Computed values

Formula & Symmetry & System & Method & Electronic density of states near the Fermi level (within about 0.4 eV) [states/eV per atom] \\
\hline
In4CuAg & I422, #97 & Ni on the Cu site, 1 in 4 & PBEsol & 0.384 \\